1. LiYSiO4 in Cmcm: HSE06 calculated minimum vertical gap between the valence and conduction bands 5.86 eV
2. NaCrCl3 in Cc: r2SCAN+rVV10 volume 22.0 Å³/atom
3. WCl₄ in Fdd2, orthorhombic: r²SCAN ρ 4.39 g/cm³, decomposition energy ΔEd (compound minus competing phases) 100 meV atom⁻¹, E_coh 3.58 eV/atom; vs experiment: WCl4 (C2/m): density 4.624 g/cm³ (298 K), cohesive energy 3.76 eV per atom (heats of formation)
4. CdFe₂S₄ in I4̄, tetragonal: r²SCAN formation energy -0.58 eV/atom
5. Cu2Mg5F12 in C2/m: r2SCAN+rVV10 volume 11.0 Å³/atom
6. LiIrSn₄ in I422, tetragonal: PBE formation energy -0.17 eV/atom
7. Ba₂Sr₃Cl₉ in C2, monoclinic: r²SCAN volume 32.0 Å³/atom
8. W₅FeB₄ in P4/m, tetragonal: PBE highest magnetic moment on any atom 1.72 μB, magnetisation μ0M 0.19 T, modulus of the electron spin polarization P(EF) 13 %, FM stabilisation energy against the most favourable competing order 6 meV per magnetic atom
9. CaPb2OsO6 in P21/c: r²SCAN maximum spin polarization of the current over all directions 0.0 %, largest altermagnetic splitting between spin-up and spin-down bands 0.00 eV, average altermagnetic spin splitting 0.000 eV, stabilization energy of the best altermagnetic state over the best non-altermagnetic state -63.2 meV per magnetic atom
10. RbNi2P2 in C2/c: r2SCAN+rVV10 formation energy -0.58 eV/atom
11. MnWO4 in P2/c: r2SCAN+U+rVV10 ρ 7.31 g/cm³, decomposition energy ΔEd (compound minus competing phases) -106 meV atom⁻¹; vs experiment: density 7.12 g/cm³ (huebnerite, natural mineral)
12. Ca6Bi2O9 in P2: r²SCAN magnetic moment 0.00 μB/atom